Simulation summary

pyrochlore samarium stannate, (331)-oriented surface; r2SCAN (remark: may be polar); surface formation energy: 1.58 J/m²
YTa2N4 [Cmcm], (130) surface; r2SCAN; r²SCAN ΔE_ads(H): 0.097 eV
hexagonal BaRh6B4 [P6/mmm]; r2SCAN; cell volume per atom: 14.4 Å³/atom
Zr3Si [P42/n]; r2SCAN; density: 6.06 g cm⁻³; energy above the convex hull of competing phases: 24 meV atom⁻¹; cohesive energy Ec: 6.03 eV per atom; density of states at the Fermi level: 1.02 per eV per atom
Np2Ru3Ge [R-3m]; r2SCAN; density: 13.41 g cm⁻³; energy above the convex hull of competing phases: -57 meV atom⁻¹; cohesive energy Ec: 5.73 eV per atom; density of states at the Fermi level: 0.96 per eV per atom
orthorhombic Zr2Co2Al [Immm]; r2SCAN; modulus of rigidity: 50 GPa; Young's modulus E: 135 GPa
triclinic Li2FeW2O8 [P-1]; HSE06; calculated band gap: 2.45 eV
orthorhombic Ba3CuAu2 [Pnma], (201)-oriented surface; r²SCAN+rVV10; surface formation energy: 0.56 J/m²
orthorhombic AlAsO4 (aluminium arsenate) [Pbcn], ion: H, by: interstitial, directions: 3; a search for hops corrected in HSE06 (with a learned potential, which alone relaxed some or all structures); HSE06 hydrogen interstitial migration energy for three-dimensional diffusion: 1.733 eV
Sc3TaN4 [Cmmm], (201) surface; BEEF-vdW, on RPBE's structures; E_ads(O) from BEEF-vdW: -1.21 eV
orthorhombic BaNiGe [Pnma]; r2SCAN; formation energy: -0.55 eV per atom
wurtzite beryllium telluride [P63mc]; r²SCAN+rVV10; density: 5.06 g cm⁻³; cohesive energy Ec: 3.65 eV per atom [measured: BeTe (F-43m): density 5.09 g/cm³, cohesive energy 661 kJ/mol (heats of formation)]
tetragonal CaMn4Al8 [I4/mmm]; r2SCAN; mean energy for a set of vacant lattice sites: 1.54 eV
orthorhombic Mg2VN3 [Cmc21]; r2SCAN; density: 3.27 g cm⁻³; energy above the convex hull of competing phases: -113 meV atom⁻¹; cohesive energy Ec: 4.90 eV per atom
Al5Ge [Cmmm], (001) surface; r2SCAN; surface formation energy: 0.88 J/m²
orthorhombic Ca7Al3N2 [Cmmm]; r2SCAN; magnetic moment per atom: 0.00 μB/atom
trigonal ordered Hg0.8Cd0.2Te [P3m1]; r²SCAN+rVV10; density: 7.42 g cm⁻³; energy above the convex hull of competing phases: 8 meV atom⁻¹; cohesive energy Ec: 1.91 eV per atom
ZrMo2O8 [C2/m]; HSE06; calculated band gap: 4.52 eV
Ni3(AsO4)2 [Cmce]; r²SCAN+U; bulk modulus: 151 GPa
CaCo2Ge2 [I4/mmm], (001) surface; r2SCAN; surface formation energy: 1.20 J/m²
tetragonal AgIn3Sb2Te2 [P-4m2]; HSE06; magnetic moment per atom: 0.00 μB/atom
monoclinic ordered TiGe0.75Si0.25 [P21/m], (012)-oriented surface; PBEsol; surface formation energy: 1.69 J/m²
monoclinic Sc2Ti2O7 [C2/m], neutral O-site vacancy; r2SCAN; total magnetic moment difference (cell with one vacancy minus perfect cell): 0.00 μ_B
Cu2GeTe2S [Cc]; r²SCAN+rVV10; density: 5.77 g cm⁻³; energy above the convex hull of competing phases: 33 meV atom⁻¹; cohesive energy Ec: 3.59 eV per atom